monoclinic hafnium(IV) oxide (space group P21/c, No. 14), Na(Hf), spin-polarized, total moment 2 μB at charge state +1 and 1 μB at charge state 0 / hybrid DFT (HSE06) (remark: the same atoms are lower as another defect; the host also self-traps holes; from an extrapolated curve; such barriers missed their lab check, and real ones can be far lower) / classical hole trapping barrier from configuration-coordinate potential energy curves, defect charge 0 before capture 0.10 eV / ΔEb for h⁺ capture (Marcus), initial charge state 0 0.11 eV
amorphous InGaZnO4 with a low mass density of 5.53 g cm⁻³, Zn atom (bonded to 3 O at 1.87 to 1.93 Å), quenched sample no. 3, free of defects / DFT (r2SCAN) (remark: such values missed their lab check; a learned potential made the glass) / ⁶⁷Zn quadrupolar coupling constant C_Q 52.8 MHz / quadrupolar asymmetry 0.32
intermediate in the aqueous oxidation of the Si-Si bond of SiH2-Si on an edge of a ten-atom cage cut from silicon and capped with H, as on a (100) face (a cluster model of silicon) by H2O2, 3 further explicit waters, etchant at 1 mol/L, multistep oxidation; at this point: with the bond whole / ωB97M-V/SMD//B3LYP-D4 / Si(central)–Si(leaving) Wiberg index 0.94 / IAO net charge q(Si) of the central atom 0.19 e / intrinsic atomic orbital (IAO) charge of the departing silicon 0.31 e
the Σ27 (552)[1-10] symmetric tilt grain boundary in fcc Cu / DFT (r2SCAN) (remark: not checked against measurements) / work of separation into two free surfaces 2.66 J m-2
Co(iPr-amd)2 adsorbed on Si-terminated CoSi2(111) precovered with 5.4 Cl per nm², 1.49 nm² cell, iPr-amd: N,N'-diisopropylacetamidinate / optB88-vdW//rev-vdW-DF2 (remark: the same calculation in rev-vdW-DF2 missed its lab check on clean surfaces; includes a transfer of charge that depends on the cell, and is probably overstated; it binds differently on the clean surface) / shift in adsorption energy vs. the clean surface (positive if weaker) -0.01 eV
c-Si (Fd-3m) at a substitutional Bi doping level of 7.7×10²⁰ cm⁻³ (atomic fraction 1.56%), periodic charge-neutral doping, pristine r2SCAN lattice constants, SOC not included / HSE06 on r²SCAN geometries (remark: this method missed its lab check) / computed ΔEg on doping (host-like band edges) -0.082 eV
an adatom of Cl on free-standing monolayer 2H-MoSe2 / r²SCAN+rVV10+SOC (remark: such values missed their lab check) / (+1/0) defect level above the top of the valence band -0.10 eV / (+1/0) defect level below the bottom of the conduction band 1.56 eV / ε(+1/0) − E_vac -5.58 eV / (0/−1) defect level above the top of the valence band 0.64 eV / (0/−1) defect level below the bottom of the conduction band 0.82 eV / ε(0/-1) − E_vac -4.84 eV
thermal ALD of Ru on Ru(0001) from Ru(PhEt)(chd), then O2, then H2, doses: 10 Pa for 2 s then 100 Pa for 10 s then 100 Pa for 10 s, with 5 s purges, PhEt: ethylbenzene, chd: 1,3-cyclohexadiene / a mean-field microkinetic model on rev-vdW-DF2 (worse than guessing on published processes) (remark: this model missed its lab check; the model has no sink for the precursor's carbon, so any that stays limits growth; no sign that the precursor is stable; rests on which adsorbates are assumed to crowd each other; the precursor may go on decomposing, so the real window may end far lower; the film may be impure) / upper temperature limit of the ALD window (scanned from 50 to 400 °C) 400 °C
gaseous TaCl4⁻, triplet, anion of: tantalum tetrachloride / ωB97M-V//ωB97X-D3(BJ) (remark: the singlet is spin-contaminated, so the true gap may differ much; a ground state's spin is unsure) / electronic energy difference (singlet minus triplet) 0.04 eV
[Pd(C6H5N3)(H2O)3]²⁺(aq) ⇌ [Pd(C6H4N3)(H2O)3]⁺(aq) + H⁺(aq), ligand, in any protonation state: benzotriazole / LC-ωPBE-D3(BJ)/SMD//B3LYP-D4 with no outer waters and a literature proton hydration energy (remark: the same calculation in ωB97M-V/SMD missed its lab check; the method's mean absolute error on like measurements is 4.1 log units) / −log Ka at 25 °C 2.5
Ni–Tc pair (neutral atoms, isolated), for the lowest-energy unrestricted determinant found / scalar-relativistic MP2 (remark: less sure, as one determinant describes the pair poorly; unlike r2SCAN's) / number of excess majority-spin electrons at a distance of 0.9 Å 1 / number of excess majority-spin electrons at a distance of 1 Å 1 / number of excess majority-spin electrons at a distance of 1.3 Å 1 / number of excess majority-spin electrons at a distance of 1.4 Å 1 / number of excess majority-spin electrons at a distance of 1.6 Å 3 / number of excess majority-spin electrons at a distance of 1.8 Å 3
amorphous In-Ga-Zn oxide (In:Ga:Zn = 2:1:1), O atom (bonded to 1 In, 1 Ga and 2 Zn; to 1 In, 1 Ga and 1 Zn without the defect; 2.70 Å from the defect) at an O vacancy holding two H (charge 0; as two H on metals; the missing O was bonded to 3 In and 1 Zn; nearest metals In at 2.0 Å, In at 2.2 Å, In at 2.3 Å, Zn at 3.1 Å and Ga at 3.6 Å) / DFT (r2SCAN) (remark: such values missed their lab check; a learned potential made the glass; the sign means little, as η is near 1) / ¹⁷O NMR quadrupolar coupling parameter C_Q 2.69 MHz / quadrupolar asymmetry 0.97